Simulation summary

- boron carbide in No. 8, tungsten interstitial (W_i), μi = μi(pure element) for every species: HSE06 (remark: a lower state may be missing; a hybrid suits this metal reservoir poorly; not checked against measurements) formation energy with Fermi level in mid gap 7.87 eV, most stable charge with Fermi level in mid gap 0.00 e, formation energy with Fermi level at valence band top (charge +2) 4.77 eV, formation energy with Fermi level at valence band top (charge +1) 6.30 eV, formation energy with Fermi level at valence band top (charge 0) 7.87 eV, formation energy with Fermi level at valence band top (charge -1) 10.51 eV
- amorphous ternary oxide containing indium and zinc in a mole ratio of 1 to 1, Zn atom (bonded to 4 O at 1.87 to 2.30 Å), non-defective cell, melt-quench realization 3: r2SCAN (remark: such values missed their lab check; a learned potential made the glass; the sign means little, as η is near 1) quadrupole coupling C_Q of ⁶⁷Zn 41.2 MHz, field-gradient asymmetry η 0.91
- the reaction B2* → 2 B* on Si-terminated MnP-type RhSi(011) (axes b < a < c): rev-vdW-DF2 (remark: the saddle has no imaginary mode on a rigid slab) B-B distance in the transition state (breaking bond) 2.61 Å, net Bader charge on the adsorbate in the transition state -0.95 e, zero-point correction to the forward barrier -0.03 eV
- the gas-phase ion-pair formation e⁻ + GeH2(iBu) → GeH2⁻ + iBu⁺ (rearranged) + e⁻: CCSD(T)//ωB97X-D3(BJ) (remark: not checked against measurements) thermochemical threshold energy at 0 K 7.60 eV
- a-SiO2 with 4.1 OH/nm², reaction O-H* + SiMe3(NEt2) → O-SiMe2(NEt2)* + CH4 (first ligand exchange), 1.45 nm² surface cell: rev-vdW-DF2//r2SCAN+rVV10 (remark: r2SCAN+rVV10 missed its lab check on barriers; one patch of a glass that a learned potential made) activation barrier (from the adsorbed state) 1.42 eV, transition-state energy (relative to the separated reactants) 0.43 eV, reverse barrier (from the adsorbed products) 2.27 eV, overall barrier (largest rise from any state to a later one, desorption included) 1.42 eV
- W (110), bare, tetrakis(dimethylamido)molybdenum adsorbed on a full inhibitor layer of acetylacetone (enol) (bound by Hacac → C5H7O2* + ½ H2; 2.7 per nm²), less one molecule per cell,, 1.48 nm² supercell: r2SCAN+rVV10 (remark: not checked against measurements; it binds more strongly between the inhibitors) molecular adsorption energy (negative if bound) -1.14 eV
- gas-phase dissociation AlMe2(OiPr) → AlMe(OiPr) + CH3: ωB97M-V//ωB97X-D3(BJ) (remark: not checked against measurements) bond dissociation energy at 0 K 3.64 eV
- reaction Rh(EtCp)(cod)(g) + 15/2 N2H4(g) → Rh(s) + 15 HCN(g) + 18 H2(g), cod: 1,5-cyclooctadiene: ωB97M(2) with measured sublimation enthalpies (remark: the same calculation in ωB97M-V missed its lab check) reaction enthalpy at 298 K 12.49 eV
- a-InGaZnO4 at a low density of 4.75 g/cm³, O atom (bonded to 2 In and 1 Ga at 1.81 to 2.20 Å), non-defective cell, melt-quench realization 2: HSE06 on r2SCAN geometries (remark: such values missed their lab check; a learned potential made the glass) quadrupole coupling C_Q of ¹⁷O 4.64 MHz
- amorphous ternary oxide containing gallium and zinc in a mole ratio of 1 to 5, H atom (neighbours Zn at 1.71 Å (which has 3 O), Zn at 1.72 Å (3 O); nearest O at 2.60 and 2.62 Å) at an O vacancy holding one H (charge 0; as H on metal; the missing O was bonded to 1 Ga and 3 Zn; nearest metals Ga at 1.7 Å, Zn at 2.0 Å, Zn at 2.0 Å, Zn at 2.2 Å and Zn at 3.1 Å): r2SCAN (remark: a learned potential made the glass; this form is never the stable one in HSE06) net s spin on the atom (in its PAW sphere) 0.022 electrons
- O2 on S's site in free-standing monolayer 1T-ZrS2: HSE06 most stable charge with Fermi level in mid gap 0.00 e, highest stable charge 2 e, lowest stable charge 0.00 e
- complex of one oxygen vacancy and 2 hydrogen atoms near the a-Al2O3/a-In3GaZn2O8 interface, in the amorphous Al2O3, 0.4 Å away from interface 1: TASK (remark: one site in one model; the passivant doesn't stay bonded at the defect; the same calculation in HSE06 missed its lab check) transition level above valence band of amorphous In3GaZn2O8 (+4/+2) 1.73 eV
- third intermediate in the aqueous cleavage of the Si-O bond of SiF3-OAs(OH)2 (a cluster model of arsenic-doped oxide) by F⁻, 3 further explicit waters, etchant at 1 mol/L, associative path; at this point: adduct: B3LYP-D4/C-PCM Si-O distance (bond to the leaving group) 1.973 Å
- pair of neutral In and Hf atoms in vacuum, lowest-energy state found, separate α and β spatial orbitals: scalar-relativistic r2SCAN net number of unpaired spins (1.5 Å apart) 3, net number of unpaired spins (1.6 Å apart) 3, net number of unpaired spins (1.8 Å apart) 1
- gas-phase reaction SiF2(CH3)2 → SiF2CH2 + CH4: transition-state theory on CCSD(T)//PBE0-D3(BJ) with Lindemann falloff (remark: the same calculation in ωB97M-V missed its lab check on main-group rates) log10 of the rate constant in s⁻¹ (300 °C, in 100 Pa of N2) -22.2
- gaseous AgCl, name: silver monochloride: CCSD(T)//ωB97X-D3(BJ) (remark: not checked against measurements) adiabatic ionization energy 9.92 eV, vertical electron affinity 1.47 eV, adiabatic electron affinity 1.55 eV, anion vertical detachment energy 1.69 eV